r2SCAN+rVV10 gives a surface Ir atom (bonded to 9 Ir, and to Cl of the adsorbate; 1.2 Å below the adsorbate-free surface's top heavy atom; one of 3 alike) beside reacted GeCl4 (split into ClGe (on Ir) and 3 × Cl (on Ir)) on Ir(111) with one fcc-bound O atom per four top-layer Ir atoms (2×2 periodicity) (coverage 0.98 per nm²) (remark: other products may be lower) a minimum Ir–Ir bond length of 2.69 Å, an Ir-Ir bond length (max) of 2.74 Å and a surface–adsorbate Ir–Cl bond length of 2.31 Å.